Calculated properties

| crystal | case | theory | remark | highest net Hirshfeld spin carried by any one F atom bonded only to the central Si | Hirshfeld spin population on the 2,2,2-trifluoroethoxo ligand |
|---|---|---|---|---|---|
| gaseous SiF3(OCH2CF3)⁻ | doublet, anion of: trifluoro(2,2,2-trifluoroethoxy)silane | ωB97X-D3(BJ) | the ion is at best metastable | 0.11 | 0.04 |